{"formula": "model native oxide of W: a-WO3, 4.1 OH nm⁻²", "case": "MoO2Cl2 adsorbed on a full inhibitor layer of butanethiol (bound by BuSH + OH* → C4H9S* + H2O; 4.1 per nm²), less one molecule per cell,, surface cell area 1.46 nm²", "xc": "transition-state theory on HSE06-D3(BJ)//r2SCAN+rVV10", "remark": "not checked against measurements; one patch of a glass that a learned potential made; with estimated vibrations", "kB T² d ln k_des/dT for molecular desorption at 400 °C [eV]": 0.99, "lg(k_des/s⁻¹), molecular desorption, T = 250 °C": 8.4, "lg(k_des/s⁻¹), molecular desorption, T = 400 °C": 10.6, "lg(k_des/s⁻¹), molecular desorption, T = 550 °C": 11.9}
{"formula": "F ligand detachment on Al-terminated Al3Ta(110) (Al(N(CH3)2)F → Al(N(CH3)2) + F, all species adsorbed)", "xc": "rev-vdW-DF2", "remark": "this method missed its lab check", "Ea from the adsorbed reactant [eV]": 0.87}
{"formula": "CH3Cl_ads → CH3_ads + Cl_ads on aluminum-terminated RuAl(100)", "xc": "RPBE//rev-vdW-DF2", "Ea from the adsorbed reactant [eV]": 0.32, "TS energy vs. gas-phase reactant [eV]": 0.36}
{"formula": "self-trapped holes (a peroxide at charge +2) in amorphous InGaZnO4", "case": "on atoms within a few Å of an O site at the top of the valence band, originally bonded to Zn at 1.91 Å, In at 2.04 Å, In at 2.10 Å", "xc": "HSE06 (relaxed in HSE06)", "remark": "a learned potential made the glass; not checked against measurements, and a related check on crystals missed; one site in one model", "effective correlation energy U [eV]": -0.42}
{"formula": "Mo(100) surface carrying 20.2 adsorbed fluorine atoms per nm², with no termination before adsorption", "case": "reaction 1/2 F2(g) → F(surface), 0.79 nm² supercell", "xc": "rev-vdW-DF2//r2SCAN+rVV10", "remark": "r2SCAN+rVV10 missed its lab check; a rebuilt layer, which a real surface needn't reach; r2SCAN+rVV10's magnetism here may be an artefact", "average ΔE of reaction over the coverage range from zero to the present coverage [eV]": -3.68, "ΔEr averaged over the coverage interval starting at 15.2 nm⁻² and ending at this coverage [eV]": -2.85}
{"formula": "AlMeCl2 adsorbed on bare NiAl(110)", "case": "molecular adsorption, coverage 1.08 nm⁻²", "xc": "r2SCAN+rVV10", "minimum Cl-Al distance between adsorbate Cl and surface Al [angstrom]": 2.42, "minimum Al-Ni distance between adsorbate Al and surface Ni [angstrom]": 2.36, "largest Δd(Al-Cl) on adsorption [angstrom]": 0.203, "largest Δd(Al-C) on adsorption [angstrom]": 0.020, "largest Δd(C-H) on adsorption [angstrom]": 0.004}
{"formula": "gaseous HfCl4(NH3)⁺", "case": "doublet, cation of: amminetetrachlorohafnium", "xc": "ωB97X-D3(BJ)", "net Hirshfeld charge on the Hf atom [e]": 0.69, "least positive chlorine partial atomic charge (Hirshfeld) [e]": -0.09, "most positive Hirshfeld charge on a single Cl atom [e]": 0.08, "q_Hirshfeld(NH3) [e]": 0.39, "Hirshfeld spin population on the Hf atom": 0.01, "lowest Hirshfeld spin population on a single Cl atom": 0.00}
{"formula": "conversion of the ring species cyclo[CCCH2CHCCHCHCH2]* to cyclo[CCCH2CHCCCHCH2]* with release of H* onto Rh(211)", "xc": "rev-vdW-DF2", "C-H bond length in the transition state (breaking bond) [angstrom]": 1.58, "magnitude of the TS imaginary frequency with the slab atoms held fixed [cm⁻¹]": 829, "net charge on the adsorbate at the saddle point (Bader partitioning) [e]": -0.67, "ZPE correction to the forward barrier [eV]": -0.10}
{"formula": "amorphous In-Ga-Zn oxide (In:Ga:Zn = 10:1:1)", "case": "O atom (bonded to 3 In and 1 Zn at 1.92 to 2.19 Å), defect-free, quenched sample 4", "xc": "r2SCAN", "remark": "such values missed their lab check; a learned potential made the glass; the sign means little, as η is near 1", "C_Q (e²qQ/h) of ¹⁷O [MHz]": 2.54, "EFG asymmetry parameter η": 0.90}
{"formula": "Ni3Si (trinickel silicide)", "sg": "Pm-3m", "case": "off-stoichiometric, +0.2 at.% Si", "xc": "r2SCAN + transition-state theory with r2SCAN vibrations", "remark": "this method missed its lab check on diffusion in compounds; uses lower magnetic states in which it wasn't relaxed", "activation energy for net-transport (not tracer) diffusion of Ni at 300 °C [eV]": 2.32, "log₁₀(D / cm² s⁻¹) for net Ni transport at 100 °C (non-tracer)": -32.7, "log₁₀(D / cm² s⁻¹) for net Ni transport at 300 °C (non-tracer)": -21.8, "log₁₀(D / cm² s⁻¹) for net Ni transport at 400 °C (non-tracer)": -18.8, "pre-exponential term D0 of Ni diffusion (net transport, not tracer) [cm²/s]": 0.04, "diffusion activation volume of Ni, net mass transport rather than tracer [atomic volumes]": 0.86}
{"formula": "an intermediate of the gas-phase ligand exchange Rh(CH2CHCH2)(CO)2 + Si2H6 → RhH(CO)2 + CH2CHCH2SiH2SiH3", "case": "singlet, whose only reacting bonds are the old Rh-C and the new Rh-H", "xc": "PBE0-D3(BJ)//ωB97X-D3(BJ)", "remark": "not checked against measurements", "enthalpy minus the summed enthalpies of the isolated reactants, all at 298 K [kJ mol⁻¹]": -25.2}
{"formula": "process e⁻ + La(OH) → La⁻ + OH (DEA, gas phase)", "xc": "PBE0-D3(BJ)//ωB97X-D3(BJ)", "remark": "not checked against measurements; an atom's spin-orbit lowering may be too small", "reaction threshold energy from thermochemistry at 0 K [eV]": 4.80}
{"formula": "bare TiN(100)", "case": "reaction [CH3O]* + Hf(NMe2)4 → NMe2* + [CH3O]Hf(NMe2)3 (Hf(NMe2)4 = tetrakis(dimethylamido)hafnium) at a full inhibitor layer of trimethoxy(propyl)silane (bound by Si(nPr)(OMe)3 → SiC5H13O2* + CH3O*; 1.7 per nm²), 1.78 nm² cell", "xc": "rev-vdW-DF2//r2SCAN+rVV10", "remark": "not checked against measurements; other bonds change too; the separated products may be too high", "overall energy change of reaction from isolated reactants to isolated products [eV]": 0.65}
{"formula": "the third intermediate in the aqueous cleavage of the Si-O bond of Si(OH)F2-OSiH3 (a cluster model of SiO2) by two HF", "case": "3 further explicit waters, etchant at 1 mol/L, its parts already together, associative path; at this point: adduct", "xc": "B3LYP-D4/C-PCM", "remark": "a structure keeps a stray imaginary mode", "interatomic distance r(Si-O) for the bond to the departing group [angstrom]": 1.661}
{"formula": "β-Si3N4(0001) bearing 6.0 NH2 and 6.0 NH per nm², following the adsorption of 1.3 HF per nm²", "case": "1.50 nm² supercell", "xc": "r2SCAN+rVV10", "remark": "from a provisional projection", "ICOHP_avg,before of retained Si–N back bonds for surface Si that ends up bonded to 1 added F [eV]": -8.21, "final-state average ICOHP of the unbroken back bonds to N of surface Si atoms having 1 added F neighbours [eV]": -8.55}
{"formula": "the first intermediate in the aqueous cleavage of the Si-O bond of SiF2-O in the ring SiF2O(SiH2O)3 (a cluster model of SiO2) by water", "case": "3 further explicit waters, in pure water, associative path; at this point: adduct", "xc": "B3LYP-D4/C-PCM", "interatomic distance r(Si-O) for the bond to the departing group [angstrom]": 1.648}